Computed values

a Si dangling bond (backed by three O) near the interface of SiO2 on Si(111), 4.8 Å into the amorphous SiO2 from interface 2 by HSE06 (remark: one site in one model; this method missed its lab check) -> trap energy E$_T$ − E$_V$ for the +1/0 transition, referenced to the Si valence band 0.01 eV, E$_{CBM}$(Si) − ε(+1/0) 1.11 eV, thermodynamic transition level ε(+1/0) relative to the valence band maximum of amorphous SiO$_2$ 3.60 eV, trap depth below the conduction band of amorphous SiO$_2$, +1/0 transition 3.87 eV